DFT results

According to WC, the (11-20) surface of NiAs-type CrTe (P63/mmc) (8.3 Å film) (remark: doubtful: it includes the strain energy of another functional's geometry) has a surface energy γ of 0.63 J/m2. According to PBE+rVV10L, a (100)-oriented surface of YScInN3 (Imm2, orthorhombic) (8.4 Å thick film) (remark: doubtful: it includes the strain energy of another functional's geometry) has a surface energy γ of 2.37 J/m2. At the PBEsol level, the (001) surface of CoPtGeSi (P21) (11.0 Å film) shows a surface energy γ of 1.10 J/m2. At the LDA level, a (111)-oriented surface of Al3Co (Pm-3m, cubic) (6.5 Å thick film) shows a surface energy γ of 1.07 J/m2. According to MACE-MPA-0 (machine-learned potential), a (010)-oriented surface of ordered Ge0.5Si0.5O2 (Cmmm, orthorhombic) (9.2 Å thick film) has a surface energy γ of 1.07 J/m2. At the LDA level, a (100)-oriented surface of α-ThSi2-type lanthanum disilicide (8.7 Å thick film) (remark: doubtful: it includes the strain energy of another functional's geometry) shows a surface energy γ of 1.19 J/m2. At the revPBE+D3 level, a (100)-oriented surface of Ga2AlPAs2 (I-4m2, tetragonal) (5.9 Å thick film) (remark: doubtful: it includes the strain energy of another functional's geometry) shows a surface energy γ of 0.99 J/m2. At the LDA level, a (100)-oriented surface of orthorhombic zinc germanium nitride (8.2 Å thick film) (remark: doubtful: it includes the strain energy of another functional's geometry) shows a surface energy γ of 2.03 J/m2.